## yttrium gallium carbide Y3GaC3 (Pmma, No. 51)
DFT-r2SCAN results
electrons per atom (filled shells, C 2p): 3.2
band centre from the Fermi level (filled shells, C 2p): -3.91 eV

## calcium palladium silicide CaPd3Si2 (C2/m, No. 12)
DFT-r2SCAN results
electrons per atom (filled shells, Pd 4d): 9.3
band centre from the Fermi level (filled shells, Pd 4d): -3.76 eV
electrons per atom (filled shells, Si 3p): 3.0
band centre from the Fermi level (filled shells, Si 3p): -3.45 eV

## Ir-Sn compound Ir3Sn7 (Im-3m, No. 229)
DFT-r2SCAN results
electrons per atom (filled shells, Ir 5d): 8.1
band centre from the Fermi level (filled shells, Ir 5d): -3.52 eV
electrons per atom (filled shells, Sn 5s): 1.4
band centre from the Fermi level (filled shells, Sn 5s): -7.84 eV
electrons per atom (filled shells, Sn 5p): 2.5
band centre from the Fermi level (filled shells, Sn 5p): -4.12 eV

## Ca-Y-Mg compound CaY5Mg4 (P4/mmm, No. 123)
DFT-r2SCAN results
electrons per atom (filled shells, Y 4d): 2.4
band centre from the Fermi level (filled shells, Y 4d): -0.96 eV

## magnesium gallium selenide MgGa2Se4 (I-42m, No. 121)
r²SCAN+rVV10 results
electrons per atom (filled shells, Ga 4s): 1.0
band centre from the valence band top (filled shells, Ga 4s): -7.00 eV
electrons per atom (filled shells, Ga 4p): 1.7
electrons per atom (filled shells, Se 4p): 4.7
band centre from the valence band top (filled shells, Se 4p): -2.21 eV

## Fe6Ge2P (P-62m, No. 189)
DFT-r2SCAN results
electrons per atom (filled shells, Fe 3d): 6.9
band centre from the Fermi level (filled shells, Fe 3d): -3.04 eV
electrons per atom (filled shells, Ge 4s): 1.5
band centre from the Fermi level (filled shells, Ge 4s): -10.37 eV
electrons per atom (filled shells, Ge 4p): 3.2
band centre from the Fermi level (filled shells, Ge 4p): -4.84 eV

## Sc-Zr-Sn compound Sc5Zr5Sn6 (Amm2, No. 38)
DFT-r2SCAN results
electrons per atom (filled shells, Sc 3d): 1.9
band centre from the Fermi level (filled shells, Sc 3d): -1.68 eV
electrons per atom (filled shells, Zr 4d): 3.1
band centre from the Fermi level (filled shells, Zr 4d): -1.60 eV
electrons per atom (filled shells, Sn 5s): 1.4
band centre from the Fermi level (filled shells, Sn 5s): -7.93 eV

## FeGeIrO6 (P-31c)
r²SCAN+U results
electrons per atom (filled shells, Fe 3d): 5.6
band centre from the Fermi level (filled shells, Fe 3d): -7.02 eV
electrons per atom (filled shells, Ge 4s): 0.6
band centre from the Fermi level (filled shells, Ge 4s): -8.52 eV
electrons per atom (filled shells, Ge 4p): 0.9
band centre from the Fermi level (filled shells, Ge 4p): -6.22 eV

## Co-Sn-Bi compound CoSn4Bi (C2/c, No. 15)
DFT-r2SCAN results
electrons per atom (filled shells, Bi 6s): 1.9
band centre from the Fermi level (filled shells, Bi 6s): -10.89 eV
electrons per atom (filled shells, Bi 6p): 3.0
band centre from the Fermi level (filled shells, Bi 6p): -2.86 eV

## Ni4GeP (Pnma, No. 62)
DFT-r2SCAN results
electrons per atom (filled shells, P 3p): 3.8
band centre from the Fermi level (filled shells, P 3p): -6.39 eV

## Ba-Au-Zn-Al compound BaAuZn2Al (I4mm, No. 107)
DFT-r2SCAN results
electrons per atom (filled shells, Ba 5p): 6.0
band centre from the Fermi level (filled shells, Ba 5p): -13.54 eV
electrons per atom (filled shells, Au 5d): 9.8
band centre from the Fermi level (filled shells, Au 5d): -4.78 eV
electrons per atom (filled shells, Zn 3d): 10
band centre from the Fermi level (filled shells, Zn 3d): -7.42 eV

## Mg-Ni-Ag-In compound Mg3NiAg2In3 (P-62m, No. 189)
DFT-r2SCAN results
electrons per atom (filled shells, Ni 3d): 9.0
band centre from the Fermi level (filled shells, Ni 3d): -1.65 eV
electrons per atom (filled shells, Ag 4d): 9.8
band centre from the Fermi level (filled shells, Ag 4d): -5.45 eV
electrons per atom (filled shells, In 5s): 1.4
band centre from the Fermi level (filled shells, In 5s): -5.73 eV